Calculated properties

According to revPBE, CoB(0 0 1) surface (Pnma) (7.8 Å film) (remark: doubtful: it includes the strain energy of another functional's geometry) has an E$_{surf}$ of 3.30 J m-2.

At the PBEsol level, PdBa$_{2}$O$_{3}$(1 0 0) surface (Immm) (5.8 Å film) (remark: doubtful: it includes the strain energy of another functional's geometry) shows an E$_{surf}$ of 1.42 J m-2.

According to SCAN, KF(0 0 1) surface (Fm-3m) (5.3 Å film) (remark: doubtful: it includes the strain energy of another functional's geometry) has an E$_{surf}$ of 0.24 J m-2.

At the PBEsol level, ordered Hf$_{0.5}$Ti$_{0.5}$N(11-20) surface (P-6m2) (4.5 Å film) shows an E$_{surf}$ of 2.90 J m-2.